First-principles data

Task: estimate the DFT (r2SCAN) result for MgHg4S4Se in R3m (+1.6% biaxial strain in the (0001) plane).
Answer: calculated band-gap energy 0.17 eV

Q: What does DD-r2SCANH give for Li<sub>6</sub>NO<sub>5</sub>I in #216?
A: The calculated band-gap energy is 7.50 eV.

Task: estimate the hybrid DFT (HSE06) result for HfZn2Ga in F222.
Answer: calculated band-gap energy 0.00 eV

Q: What does WC give for La2Co5NiCu4 in Cmmm?
A: The calculated band-gap energy is 0.00 eV.